First-principles data

Mn₄Fe₃Ni [I4/mmm] / GGA-PBEsol / compression modulus: 209 GPa